Compound & Space group & System & Theory & Remark & Result \\
\hline
ordered Mn$_{2}$In$_{0.5}$Al$_{0.5}$B$_{2}$ & Cmmm, No. 65 & alternating spin-up and spin-down (100) planes & AM05 & doubtful: it includes the strain energy of another functional's geometry & ΔE vs. FM start 0.01 meV per Mn atom \\
Ga7As6Sb & I-4m2 & -0.8% biaxial strain in the (001) plane & DFT-PBEsol & - & strain perpendicular to the (001) plane 0.721 % \\
Sr3VO4 & Pm-3m & - & DFT-PBEsol & - & bulk modulus B 107 GPa \\
VNb$_{3}$CN$_{3}$ & Pmm2, No. 25 & - & DFT-r2SCAN & - & unit-cell parameter a 3.082 angstrom; b-axis length 4.363 angstrom; lattice parameter c 6.201 angstrom; density ρ 7.642 g/cm^3; mean NN distance 2.129 angstrom \\
GeBiSbTe4 & - & two-dimensional crystal, -2% in-plane biaxial strain & r²SCAN+rVV10 & doubtful: it includes the strain energy of another functional's geometry & E$_{strained}$ − E$_{unstrained}$ -0.711 meV per atom \\
NbZrHfN$_{3}$ & P3m1, No. 156 & +1% biaxial strain parallel to (0001) & DFT-PBE & - & density of electronic states g(E) within roughly 0.2 eV on either side of the Fermi level 0.365 states/eV per atom; E$_{strained}$ − E$_{unstrained}$ 3.121 meV per atom; ⟨σ$_{∥}$⟩ (tension positive) 4.245 GPa \\
LiCrIrO4 & P4322 & - & PBE+U & - & maximum local spin moment 2.680 μB \\
Hf$_{2}$Ta$_{3}$C$_{5}$ & I4/mmm, No. 139 & - & LAK & - & density of electronic states g(E) within roughly 0.2 eV on either side of the Fermi level 0.246 states/eV per atom \\